First-principles data

Within rev-vdW-DF2, Hf(CH3O)* on Si-terminated HfSi(210) (cell axes b < c < a) is found to have a shortest bond from adsorbate Hf to surface Si of 2.50 Å, a shortest bond from adsorbate Hf to surface Hf of 3.06 Å, a shortest bond from adsorbate O to surface Hf of 2.22 Å, a C-H bond length within the adsorbate of 1.10 Å, a Hf-O bond length within the adsorbate of 2.05 Å and a C-O bond length within the adsorbate of 1.43 Å.